At the DFT-LDA level, AlBiS₃ (R3c) (at 1 gigapascals) shows an average volume per atom of 20.1 Å³/atom.